First-principles data

- NbRhP (space group Pnma), (210) surface, ending in P over Nb: r2SCAN surface energy per unit area 1.70 J/m²